First-principles data

* Ta2Cr2O11 (R-3m), sheet, 1 layer: LDA+U (remark: doubtful) directionally averaged hole effective mass (harmonic mean) 1.391 m0
* Cu2SnCl6 (R3): TASK (remark: doubtful) directionally averaged hole effective mass (harmonic mean) 4.201 m0
* triclinic AgBa₂HfLiS₅ (P1̄): optB88-vdW directionally averaged hole effective mass (harmonic mean) 0.740 m0
* hexagonal ordered In₀.₅Ga₀.₅S (P6₃mc), two-dimensional (2D) nanosheet, 1 layer: r2SCAN+D3(BJ) directionally averaged hole effective mass (harmonic mean) 3.497 m0
* orthorhombic Al₂As₂In₂PSb (Cmm2): DFT-LDA directionally averaged hole effective mass (harmonic mean) 0.121 m0
* monoclinic Br₅ClN₂Y₄ (Cm): DFT (PBEsol) directionally averaged hole effective mass (harmonic mean) 2.597 m0, ΔE_mix vs. C2/m Y₂NCl₃ and C2/m Y₂NBr₃ -1.643 meV/atom
* Na2PtTe2 (Cmc21): BEEF-vdW directionally averaged hole effective mass (harmonic mean) 0.774 m0
* tetragonal Br₄F₂Rb₂V (I4/mmm): DFT (PBEsol) (remark: doubtful) directionally averaged hole effective mass (harmonic mean) 3.453 m0
* matlockite-type BiClO, two-dimensional (2D) nanosheet, 1 layer: rev-vdW-DF2 directionally averaged hole effective mass (harmonic mean) 0.827 m0
* SrAsO3 (C2/m): LAK (remark: doubtful) directionally averaged hole effective mass (harmonic mean) 0.663 m0
* half-Heusler CoGeNb: DFT-LDA directionally averaged hole effective mass (harmonic mean) 0.553 m0
* orthorhombic As₆Cs₂KRb (Fmm2): HSE06 hybrid DFT directionally averaged hole effective mass (harmonic mean) 0.534 m0
* orthorhombic CuFrO₂ (Cmcm): TM (remark: doubtful) directionally averaged hole effective mass (harmonic mean) 3.776 m0
* monoclinic CaSeSr₅Te₅ (Cm): DFT (PBEsol) directionally averaged hole effective mass (harmonic mean) 0.334 m0, ΔE_mix vs. C2/m Sr₆SeTe₅ and C2/m Ca₆SeTe₅ 6.477 meV/atom
* monoclinic LiMgNaSe₄Zr (P2/m): HSE06 hybrid DFT directionally averaged hole effective mass (harmonic mean) 0.470 m0, ΔE_mix vs. P2/m Na₂MgZrSe₄ and P2/m Li₂MgZrSe₄ 19.12 meV/atom
* AlNbO4 (C2/c): HLE16 (remark: doubtful) directionally averaged hole effective mass (harmonic mean) 1.421 m0
* rhombohedral HfPtSe₆Sn (R3): SOGGA directionally averaged hole effective mass (harmonic mean) 0.514 m0
* cubic B₃Ba₄LiN₆ (Im3̄m): HSE06 hybrid DFT directionally averaged hole effective mass (harmonic mean) 0.834 m0
* Ca2MgS3 (Immm): rMS-RPBEl directionally averaged hole effective mass (harmonic mean) 0.555 m0
* monoclinic Ag₂S₅Sr₂Zr (C2/m): r2SCAN meta-GGA directionally averaged hole effective mass (harmonic mean) 0.553 m0
* orthorhombic Cu₂Lu₂PbSe₆Sr (Amm2): MVS directionally averaged hole effective mass (harmonic mean) 0.844 m0
* monoclinic Ba₃F₃N (P2₁/m): r2SCAN meta-GGA directionally averaged hole effective mass (harmonic mean) 3.060 m0
* monoclinic ordered MoSe₀.₅Te₁.₅ (P2/m), two-dimensional (2D) nanosheet, 1 layer: r2SCAN+rVV10 directionally averaged hole effective mass (harmonic mean) 0.666 m0
* rhombohedral Cl₆Cu₂Te (R3̄): rev-vdW-DF2 (remark: doubtful) directionally averaged hole effective mass (harmonic mean) 3.626 m0
* rhombohedral FH₇Lu₈O₈ (R3m): r2SCAN+rVV10 directionally averaged hole effective mass (harmonic mean) 1.180 m0, ΔE_mix vs. R3̄m LuOF and R3̄m LuOH 4.611 meV/atom
* triclinic Ga₄Li₄S₄SeTe₃ (P1): DFT (PBEsol) directionally averaged hole effective mass (harmonic mean) 0.510 m0, ΔE_mix vs. Cc LiGaSTe and Cc LiGaSSe 4.150 meV/atom
* BaGe7As3P9 (P1): DFT (PBEsol) (remark: doubtful) directionally averaged hole effective mass (harmonic mean) 0.421 m0
* trigonal Cd₅HgTe₆ (P31m): MVS directionally averaged hole effective mass (harmonic mean) 0.373 m0
* BaCaP2 (P-6m2): DFT (PBEsol) (remark: doubtful: the gap is so narrow that the bands may be inverted) directionally averaged hole effective mass (harmonic mean) 0.675 m0
* monoclinic Ag₃AuCa₂Ge₂S₈ (P2): r2SCAN meta-GGA directionally averaged hole effective mass (harmonic mean) 0.982 m0
* Sc2Ag2CrW3O16 (P-4m2): DFT (PBEsol) directionally averaged hole effective mass (harmonic mean) 1.932 m0
* CdI2-type SiS2 (P-3m1), sheet, 2 layers: rVV10 (remark: doubtful: two programs disagree under rVV10) directionally averaged hole effective mass (harmonic mean) 0.361 m0